- O vacancy with added H and F near the interface of Si4O5N2 on Si(001), 0.3 Å into the amorphous Si4O5N2 from interface 1: HSE06 (remark: one site in one model; its depth differs with its charge) net spin moment (charge state 0) 0.00 μB
- slab of Si(110) whose top-layer atoms are each capped with one H, etch step (*Si)Si(OH)3 + HF(g) → *SiH + SiF(OH)3(g) (HF breaking the last Si-Si back bond; once the site has reacted with 2 H2O), 1.25 nm² cell: rev-vdW-DF2//r2SCAN+rVV10 (remark: not checked against measurements; may include the relief of strain in an etched pit) reaction energy (from the separated reactants to the separated products) -2.73 eV, reaction energy (from the separated reactants to the adsorbed products, before desorption) -3.02 eV, desorption energy of the gaseous product 0.28 eV
- reaction CH3C(CH)O* + O* → CH3C(C)O* + OH* on the Pt(111) surface: RPBE//rev-vdW-DF2 (remark: not checked against measurements) reaction energy (each species adsorbed separately) -0.35 eV
- monoclinic ZrO2 (space group P2_1/c), Ge_Zr-Al_Zr, charge -1, atom: Ge with 5 O at 1.83 to 1.95 Å, part of the defect: r2SCAN Bader charge of Ge (ground state) 2.45 e
- amorphous InGaZnO4 (cooled at 270 K/ps), O atom (bonded to 1 In and 2 Ga; 3.25 Å from the defect) at an O vacancy with one H 2.7 Å away (charge -1; as H on metal; the missing O was bonded to 1 In, 1 Ga and 1 Zn; the metals nearest to the vacant site are In at 1.3 Å, Ga at 1.6 Å, Zn at 2.7 Å, In at 3.1 Å and Ga at 3.4 Å): LAK on r2SCAN geometries (remark: such values missed their lab check; a learned potential made the glass; metals trap two of the electrons, and in HSE06 such forms are almost never as stable as charge +1) quadrupole coupling C_Q of ¹⁷O 4.92 MHz
- β-ZrF4(-111) surface, ligand transfer F* + AlCl(CH3)2 → CH3* + AlFCl(CH3), which hands CH3 to a top Zr atom (originally bonded to 6 F), 1.80 nm² cell: r2SCAN+rVV10 zero-point correction to the activation barrier (from the adsorbed state) 0.01 eV, zero-point correction to the transition-state energy (relative to the separated reactants) 0.06 eV, zero-point correction to the adsorption energy before reaction 0.06 eV, zero-point correction to the reaction energy (from the separated reactants to the separated products) -0.02 eV
- NbB2 (space group P6/mmm), Bi_Nb: r2SCAN (remark: not checked against measurements; the ideal crystal is unstable in this method) solution energy (against bulk Bi and bulk Nb) 8.88 eV
- In-Ga-Zn oxide (amorphous, 1:4:1 metal atomic ratio), O atom (neighbours Ga at 1.85 Å (which has 5 O), Ga at 1.86 Å (4 O), Zn at 2.05 Å (5 O), Ga at 2.07 Å (6 O)), defect-free, quenched sample 7, 1 eV broadening, energy scale calibrated to ZnO's measured peak: r2SCAN with a full core hole (remark: not checked against measurements; a learned potential made the glass) peak cross-section of the O K-edge absorption (1st of 4 peaks) 1.46 Mb, peak cross-section of the O K-edge absorption (2nd of 4 peaks) 0.63 Mb, peak cross-section of the O K-edge absorption (3rd of 4 peaks) 0.59 Mb, peak cross-section of the O K-edge absorption (4th of 4 peaks) 0.52 Mb
- Cl-terminated rutile TiO2(110) with terminal and bridging chlorine coverages of 2.6 and 2.6 nm⁻², respectively, etch step *TiCl2 + *O + HF(g) + H2O(g) → *TiCl2-F + *O-H + H2O(g), where F is shared with Ti (HF splitting its H-F bond over TiCl2 and O, with H2O as the proton's relay), at a site where one Ti atom starts bonded to O at 1.83, O at 1.84, O at 1.96, O at 2.01, Cl at 2.47, Cl at 2.50 Å, 1.15 nm² cell: RPBE//r2SCAN+rVV10 (remark: not checked against measurements; a barrierless path may exist; a higher saddle may lie on the way; includes the strain of a crowded layer; sensitive to the slab's thickness; the barrier may be largely the molecule's release from another site; the saddle covers only a later part of the step) activation barrier (from the adsorbed state) 0.78 eV, transition-state energy (relative to the separated reactants) 0.13 eV
- 3-atom Pd cluster on the β-Si3N4(10-10) surface with NH2 and NH groups at 4.5 and 4.5 per nm², respectively, unreacted with the surface: PBEsol (remark: the same calculation in r2SCAN+rVV10 missed its lab check; may include a change of the surface itself; the flat form isn't level) energy of the heaped or upright form less the flat-lying form -0.12 eV
- tetragonal rutile SnO2, Al_Sn-Al_Sn, charge 0, spin 1, about C1 symmetry: HSE06 net spin on all the Al atoms -0.02 electrons, net spin on all the O atoms 2.04 electrons, net spin on all the Sn atoms -0.03 electrons
- SiO2 on 4H-SiC(0001) and (000-1) (model 4), C atom (bonded to 1 C at 1.65 Å and 3 Si at 1.88 to 1.95 Å; 1.2 Å from the defect's centre; 1.3 Å into the 4H-SiC from the interface at the Si face (0001) of 4H-SiC) at a regular C-C bond with added 2 H (charge +2; 0.1 Å into the 4H-SiC from the interface at the Si face (0001) of 4H-SiC) in a stack: HSE06 (remark: one small model of the interface; a bond of the stack has broken; the named bond stays whole, and another breaks) intrinsic-atomic-orbital (IAO) charge of C (ground state) -0.79 e
- SiC (space group P6_3mc), He_i at the 90° Si-core Shockley partial in the basal plane, 4H polytype, Burgers vector 1/3⟨1-100⟩, line along ⟨11-20⟩, glide plane (0001), core structure: glide set, with the single-period reconstruction, one defect per 12.3 Å of line: r2SCAN (remark: this method missed its lab check in Si; the clean core has a lower form, which was corrected for) binding energy to the dislocation (positive if they attract, Fermi level 0.51 eV above the valence band) 0.61 eV, binding energy to the dislocation (positive if they attract, Fermi level 2.07 eV above the valence band) 0.61 eV
- zinc-blende Si0.5Ge0.5, V_Si-B_Si, an ordered alloy, net spin 2 μB at charge -1 and 1 μB at charge -2: HISS (remark: the spin is unsure; the pair isn't bound at some charges; such values missed their lab check) emission width at 0 K (electron capture at charge -1) 0.04 eV, emission width at 0 K (hole capture at charge -2) 0.12 eV
- SnF3-OSn(OH)3(aq), before any attack on the bond shown by the dash: B3LYP-D4/C-PCM Sn-O distance (bond to the leaving group) 1.921 Å
- inward diffusion of B at the TiN(100) surface, 1.4 B atoms/nm², from its most stable site on the surface to that up to 2.15 Å deep: r2SCAN+rVV10 on rescaled rev-vdW-DF2 geometries (remark: not checked against measurements; magnetic, but relaxed without spin; the highest saddle may be that of a move along the surface; the saddle leads to a state with a displaced host atom) overall barrier (without zero-point energy) 2.89 eV